Simulation summary

According to PBEsol (partly with r2SCAN force constants) + T-matrix and Boltzmann transport, a vacancy on the Ga sublattice of rhombohedral GaInZnO$_{4}$ (R3m) (ordered structure, charge state -3, phonon-carrier scattering neglected, directionally averaged) (remark: the same calculation in r2SCAN missed its lab check on dopants that give free carriers; the defect's scattering is probably a little low; the real, disordered material conducts heat much less well; a lower structure may have been missed; this charge state may not be the stable one) has a lattice thermal conductivity at 300 K (1e17 defects/cm³) of 23.2 W/(m K), a lattice thermal conductivity at 300 K (1e18 defects/cm³) of 23.1 W/(m K), a lattice thermal conductivity at 300 K (1e19 defects/cm³) of 21.9 W/(m K), a lattice thermal conductivity at 300 K (1e20 defects/cm³) of 16.2 W/(m K) and a lattice thermal conductivity at 300 K (1e21 defects/cm³) of 7.81 W/(m K).
According to RPBE, Cl at the Rh(111)‖3C-SiC(111) coincidence interface, SiC being Si-terminated (solute coverage 1 atom per 0.75 nm², 4:3 coincidence cell, 30° rotation, SiC strained 0.7% and 0.7%) (remark: the same calculation in r2SCAN missed its lab check; an idealized interface, with no sites tried inside the SiC; the conductor would break within itself first) has a Rice-Wang change in the work of separation per solute atom (negative if embrittling) (solute on the Rh fracture surface) of -3.67 eV.
At the DFT-r2SCAN level, wurtzite AlN alloyed with Zn and Si at 12.5% and 12.5% of the cation sites, respectively (fully relaxed, single Al$_{36}$Zn$_{6}$Si$_{6}$N$_{48}$ SQS) (remark: not checked against measurements) shows a lattice constant a of 3.104 Å and a lattice constant c of 5.001 Å.
According to HSE06 ΔSCF on r2SCAN+rVV10 geometries, an F atom (in F5W; bonded to W, and to 2 Hf of the surface) of reacted WF6 (split into F5OW (with O from the slab, on Hf) and F (on Hf)) on pristine (001) facet of m-HfO$_{2}$ (adsorbed at a surface density of 0.95 × 10¹⁴ per cm²) (remark: its lab check passed, but had no case like this; the surface is metastable, as it has a lower form; other products may be lower) has a core-level F 1s binding energy (from the vacuum level of the adsorbate-free surface, calibrated to one measured line) of 692.49 eV.
At the r2SCAN-D4//ωB97X-D3(BJ) level, the gas-phase dissociation SiCl3(NHMe) → SiCl3 + NHMe (remark: not checked against measurements) shows a bond dissociation energy at 0 K of 4.08 eV.
At the r2SCAN-D4//ωB97X-D3(BJ) level, the gas-phase ion-pair formation e⁻ + HfEtCl → HfCl⁺ + C2H5⁻ + e⁻ (remark: not checked against measurements; the spin-orbit correction may lower a closed shell slightly too much) shows a thermochemical threshold energy at 0 K of 10.16 eV.
At the ωB97X-D3(BJ) level, gaseous MoO(OSiH3)Cl3 shows a dipole moment of 2.91 D.
At the PW6B95-D3(BJ)//ωB97X-D3(BJ) level, the gas-phase protolysis Ru(C2H5)Cp(CO)2 + N2H4 → Ru(NH2NH)Cp(CO)2 + C2H6 (remark: the same calculation in ωB97M-V missed its lab check on transition metals' reaction enthalpies) shows a reaction enthalpy at 298 K of 4.0 kJ/mol.
At the harmonic transition-state theory on rev-vdW-DF2 level, the elementary step Rh(CH$_{3}$)(PF$_{3}$)$_{2}$* → Rh(PF$_{3}$)$_{2}$* + CH$_{3}$* on RhAl(110) with mixed Al/Rh termination (remark: this method missed its lab check on barriers) shows a log10 of the forward rate constant in s⁻¹ (200 °C) of 11.8, a log10 of the forward rate constant in s⁻¹ (300 °C) of 11.9, a log10 of the forward rate constant in s⁻¹ (400 °C) of 12.0 and a log10 of the backward rate constant in s⁻¹ (300 °C, per site at unit coverages) of 6.5.
According to PBE0-D3(BJ)/SMD//B3LYP-D4 with no outer waters, the aqueous conversion of [Bi(C3H4N2)(OH)(H2O)4]²⁺ (pentagonal pyramidal, singlet, ligand bound by 1 ring N, protonated at ring N) to [Bi(C3H4N2)(OH)(H2O)5]²⁺ (pentagonal bipyramidal, singlet, ligand bound by 1 ring N, protonated at ring N) (balanced by liquid water; ligand, in any protonation state: pyrazole) (remark: not checked against measurements) has a standard Gibbs energy change at 25 °C of 3.6 kJ/mol.
At the DFT-PBEsol level, a free-standing (100) nanofilm (thickness 1.76 nm) of cubic Pt (Fm$\bar{3}$m) (9 atomic layers thick, [011] transport direction, T = 300 K) (remark: not checked against measurements) shows a ballistic conductance per width (Fermi level shifted by -0.2 eV) of 39.7 G₀/nm, a ballistic conductance per width (Fermi level shifted by -0.1 eV) of 39.1 G₀/nm, a ballistic conductance per width (Fermi level shifted by +0.1 eV) of 33.4 G₀/nm and a ballistic conductance per width (Fermi level shifted by +0.2 eV) of 30.3 G₀/nm.
According to rev-vdW-DF2, Cu in place of one Ni atom in the top plane of the ferromagnetic Ni(111) surface has a height of Cu above the clean surface's top atoms of 0.12 Å, a displacement of Cu from the lattice site of 0.12 Å, a distance from Cu to the nearest Ni of 2.49 Å, a Bader charge of Cu of 0.01 e, a change in the slab's magnetic moment of -0.9 μB and a largest displacement of a host atom of 0.02 Å.
At the LAK + Boltzmann transport level, fcc Ir(100) under a thin melt-quenched Al2O3 layer (layer of 51 atoms per nm², mean of 2 samples, 118 Å² surface cell) (remark: the same calculation in r2SCAN missed its lab check; a learned potential made the layer) shows a diffuseness 1 - p of electron scattering (share of drift momentum lost, 0 if specular) of 0.667 and an added resistivity times thickness per surface of a thick film of 5.01 μΩ cm nm.
At the detailed balance with unit sticking on r2SCAN+rVV10//rev-vdW-DF2 level, SiClI$_{3}$(ads) on Si-terminated WSi$_{2}$(112), tetragonal phase (remark: the same calculation in rev-vdW-DF2 missed its lab check on binding energies; an adsorbate has partly split) shows a log10 of the desorption rate constant in s⁻¹ (200 °C) of 6.2, a log10 of the desorption rate constant in s⁻¹ (300 °C) of 8.0 and a log10 of the desorption rate constant in s⁻¹ (400 °C) of 9.2.
According to HSE06-D3(BJ)//r2SCAN+rVV10, the etch step *AlF3 + HCl(g) → *AlF3-Cl + H (on 1 O) (HCl splitting its H-Cl bond) on fluorinated α-Al2O3(0001), with 15.3 bridging F per nm² (A = 1.37 nm² per surface cell) (remark: not checked against measurements; a surface atom is also pulled from its site; the reacting atom has left the lattice) has a reaction energy (from the separated reactants to the product) of 0.58 eV.
At the HSE06 on r2SCAN geometries level, an O atom (bonded to 2 Ga and 1 Zn; 3.58 Å from the defect) at interstitial H (charge -1; as a hydroxyl; nearest metals Ga at 2.4 Å, Zn at 2.4 Å, Ga at 2.7 Å, Ga at 2.9 Å and Ga at 2.9 Å) in amorphous Ga-Zn-O with Ga:Zn = 2:1 (remark: such values missed their lab check; a learned potential made the glass; metals trap two of the electrons, and in HSE06 such forms are almost never as stable as charge +1; includes a lasting rearrangement of the glass; the sign means little, as η is near 1) shows a quadrupole coupling C_Q of ¹⁷O of -5.75 MHz.
At the DFT-r2SCAN level, an O atom (bonded to 1 In and 2 Ga; 3.43 Å from the defect) at an O vacancy (charge +2; the missing O was bonded to 1 In and 2 Ga; nearest metals Ga at 2.0 Å, In at 2.4 Å, Ga at 2.5 Å, Ga at 3.4 Å and Ga at 3.7 Å) in amorphous In-Ga-O with In:Ga = 1:5 (remark: not checked against measurements; a learned potential made the glass; the structure isn't a minimum in HSE06; includes a lasting rearrangement of the glass; without the cell's charged background, about 0.2 eV higher per unit of positive charge; with the core hole its sign may differ) shows an initial-state O 1s binding-energy shift (relative to its element's mean in the defect-free film) of 0.07 eV and an initial-state O 1s binding-energy shift (relative to the same atom without the defect) of 0.04 eV.
At the HSE06 on r2SCAN geometries level, a Zn atom (bonded to 3 O; to 4 O without the defect; 2.46 Å from the defect) at an O vacancy (charge +2; the missing O was bonded to 1 In and 3 Zn; nearest metals In at 2.0 Å, Zn at 2.4 Å, Zn at 2.4 Å, Zn at 2.5 Å and Zn at 3.1 Å) in In-Ga-Zn oxide (amorphous, 1:1:4 metal atomic ratio) (remark: such values missed their lab check; a learned potential made the glass) shows a quadrupole coupling C_Q of ⁶⁷Zn of 52.9 MHz.
According to B2GP-PLYP-D3(BJ)//ωB97X-D3(BJ), the gas-phase dissociation SH(OMe) → SH + OCH3 (remark: not checked against measurements) has a bond dissociation energy at 0 K of 2.46 eV.
According to ωB97M-V//ωB97X-D3(BJ), gaseous WF3Cl2 (name: dichlorotrifluorotungsten) (remark: not checked against measurements) has a vertical ionization energy of 9.42 eV, an adiabatic ionization energy of 8.91 eV, a vertical electron affinity of 2.35 eV, an adiabatic electron affinity of 3.09 eV and an anion vertical detachment energy of 3.60 eV.
According to LAK on r2SCAN geometries, an In atom (with a share of the trapped electrons; neighbours O at 2.10, 2.13, 2.17 and 2.28 Å; nearest metal In at 2.83 Å; 4.34 Å from the defect) at interstitial H (charge -1; as a hydroxyl; nearest metals In at 2.4 Å, In at 2.7 Å, In at 2.7 Å, In at 2.7 Å and In at 2.8 Å) in amorphous In-Zn-O with In:Zn = 5:1 (remark: such values missed their lab check, which had only other elements; a learned potential made the glass; it may ionize in a larger cell; metals trap two of the electrons, and in HSE06 such forms are almost never as stable as charge +1) has a quadrupole coupling C_Q of ¹¹⁵In of 277 MHz and a field-gradient asymmetry η of 0.62.
At the DFT-r2SCAN level, Si at the bcc Mo Σ3(110) twist grain boundary (Mo-site substitution at the loosest site, GB area per solute 0.84 nm²) (remark: this method missed its lab check) shows a segregation energy from a substitutional site in bulk Mo (negative if bound) of 0.09 eV.
At the r2SCAN-D4//ωB97X-D3(BJ) level, an intermediate of the gas-phase oxidative addition Rh(MeCp) + Si2H6 → Rh(MeCp)(SiH3)2 (2S + 1 = 3, old and new bonds coexisting) (remark: not checked against measurements) shows an enthalpy at 298 K relative to the separated reactants of -181.6 kJ/mol.
At the HSE06-D3(BJ)//r2SCAN+rVV10 level, the reaction O-H* + Hf(MeCp)2Me(OMe) → O-Hf(MeCp)2Me* + MeOH (Hf(MeCp)2Me(OMe) = methoxo(methyl)bis(methylcyclopentadienyl)hafnium) at a full inhibitor layer of trimethoxy(propyl)silane (bound by Si(nPr)(OMe)3 + H* → SiC5H13O2* + CH4O; 2.8 per nm²), less one molecule per cell, on amorphous SiO2 with 4.1 OH per nm² (1.45 nm² cell) (remark: not checked against measurements; a spectator ligand has slipped on or left its metal; one patch of a glass that a learned potential made; the slab has a lower form) shows a reaction energy (from the separated reactants to the adsorbed products) of -0.19 eV.
At the r2SCAN + SOC level, monoclinic Ta$_{3}$Li$_{2}$N$_{5}$ (C2/m) (r2SCAN-optimized geometry with lattice parameters b < c < a) shows a product ρλ of resistivity and mean free path (constant mean free path, from the conductivity's mean over directions) of 22.9 ×10⁻¹⁶ Ω m².
At the PBEsol on r2SCAN+rVV10 geometries level, an associated pair of Mg-on-Ga and Hf-on-Ga defects in wurtzite GaN, located at the 180° domain wall with wall plane (10$\bar{1}$0) ((10-10) IDB*, defect charge q = 0, sites (0.333, 0.667, 0) and (-0.333, 0.333, -0.5) referred to the non-polar parent structure, wall area per defect 99 Å²) (remark: not checked against measurements; a deeper place may be missing) shows a binding energy to the wall (positive if they attract) of 0.104 eV.
At the r2SCAN-D4//ωB97X-D3(BJ) level, the gas-phase dissociative electron attachment e⁻ + Cu(acac)(SMe2) → Cu(SMe2)⁻ (as loosely held pieces) + acac (acac: acetylacetonato) (remark: not checked against measurements; a ground state's spin is unsure) shows a thermochemical threshold energy at 0 K of 3.51 eV.
According to r2SCAN + a wind-force scattering model, the migration of a substitutional Co impurity atom into a neighboring V_Ru in hexagonal Ru (P6$_{3}$/mmc) (migration path of 2.7 Å, initial-to-final site vector (1, 1, 0) in crystal coordinates) (remark: this method missed its lab check; rough, as its electronic state may switch along the path; the functionals differ widely; its sign is often wrong in transition metals) has an electron-wind coefficient K, the wind's effective charge times the resistivity (negative if pushed along the electron flow) (current along the jump) of 36 μΩ cm.
At the DFT-r2SCAN level, the 13 O atoms (those within 4 Å of the defect) at interstitial H (charge -1; as H on metal; nearest metals Ga at 1.6 Å, Ga at 2.8 Å, Ga at 2.9 Å, Ga at 3.0 Å and Ga at 3.2 Å) in amorphous Ga$_{2}$O$_{3}$ (remark: not checked against measurements; a learned potential made the glass; usually not the lowest form at this charge; without the cell's charged background, about 0.2 eV higher per unit of positive charge) shows a mean initial-state O 1s binding-energy shift (relative to the same atoms without the defect) of -0.20 eV.
According to transition-state theory on r2SCAN+rVV10, the reaction MoCl5 → MoCl5* (between the inhibitors) at a full inhibitor layer of acetylacetone (enol) (bound by Hacac → C5H7O2* + ½ H2; 2.7 per nm²) on Co(0001) (clean surface) (at a gas pressure of 10 Pa, in a 1.47 nm² simulation cell) (remark: not checked against measurements; each molecule is taken to wait as the bound ion; from a constrained structure, not a true saddle; other bonds change too; the inhibitors move aside, over an unknown barrier; the top may be a constrained point on the way into the layer; with estimated vibrations) has a log10 of the reverse rate constant in s⁻¹ (400 °C) of 2.6.
According to a mean-field microkinetic model on RPBE//rev-vdW-DF2 (worse than guessing on published processes), thermal ALD of IrAl on Al/Ir-terminated IrAl(110) from Ir(C2H4)2Cp, then AlI3, then H2 (doses: 10 Pa for 2 s then 100 Pa for 10 s then 100 Pa for 10 s, with 5 s purges) (remark: this model missed its lab check; the model has no sink for the precursor's carbon, so any that stays limits growth; no growth of IrAl; that may be false, as this functional puts deposition too far uphill) has a net Al growth per cycle (400 °C) of 0.00 atoms/nm² and a net Ir growth per cycle (400 °C) of 0.00 atoms/nm².
At the r2SCAN ΔSCF on r2SCAN+rVV10 geometries level, a surface Ti atom (bonded to 5 N, and to 2 C of the adsorbate; 0.1 Å below the adsorbate-free surface's top heavy atom) beside intact adsorbed C2H4 on clean TiN(100) surface (adsorbed at a surface density of 0.86 × 10¹⁴ per cm²) (remark: its lab check passed, but had no case like this) shows a core-level Ti 2p3/2 binding-energy shift (relative to the substrate's own line) of 0.06 eV, an initial-state part of the Ti 2p3/2 shift (relative to the substrate's own line) of 0.15 eV and a final-state (screening) part of the Ti 2p3/2 shift (relative to the substrate's own line) of -0.09 eV.